Crystal  Space group  Functional  Remark  Formation energy [eV/atom]
TaNbSe5  Pmn21  LAK  doubtful: it includes the strain energy of another functional's geometry  -0.59
yttrium orthoniobate  P21/c  GGA-PBE  doubtful: it includes the strain energy of another functional's geometry  -3.10
CuPt-ordered InGaSb2  R3m  PET-MAD-S 1.6 (machine-learned potential)  -  -0.21
Sn4C3Ge  P3m1  rVV10  -  0.75